Calculated properties

| Crystal | Space group | Case | Theory | Cleavage energy [J m⁻²] |
|---|---|---|---|---|
| GeS2Se2Sn | Pm | free-standing 2D crystal, 1 layer | PBE+D3(BJ) | 0.35 |
| InSbSe3 | R3m | sheet, 2 layers | r²SCAN+D3(BJ) | 0.34 |